Simulation summary

compound & system & theory & remark & result \\
\hline
gaseous Sr(dmamp)2 & dmamp: 1-dimethylamino-2-methyl-2-propoxo & PBE0-D3(BJ) & - & permanent dipole moment 2.76 D; HOMO level -5.70 eV; calculated frontier orbital energy gap 4.87 eV; zero-point vibrational energy (ZPVE) 1042.1 kJ/mol; S⦵(298 K) 647 J/(mol K); harmonic wavenumber of the most intense infrared absorption 2979 cm^-1 \\
the gas-phase dissociative ionization e⁻ + Fe(dmbd)(CO)2 → Fe(dmbd)(CO) + CO⁺ + 2 e⁻ & dmbd: 2,3-dimethylbutadiene & B2GP-PLYP-D3(BJ)//ωB97X-D3(BJ) & not checked against measurements; a ground state's spin is unsure; spin-contaminated & thermochemical threshold E$_{th}$(0 K) 15.21 eV \\
gaseous MoBr2(CO)3 & name: dibromotricarbonylmolybdenum & r²SCAN-D4//ωB97X-D3(BJ) & not checked against measurements & vertical electron detachment energy of the anion 3.78 eV \\
reaction Mo((CH3)3CN)2(N(CH3)2)2* + H* → Mo((CH3)3CN)2(N(CH3)2)* + HN(CH3)2* on Mo(110) & - & r²SCAN+rVV10//rev-vdW-DF2 & the same calculation in rev-vdW-DF2 missed its lab check; only an estimate, as no saddle converged & reaction barrier referenced to the separately adsorbed reactants 1.80 eV \\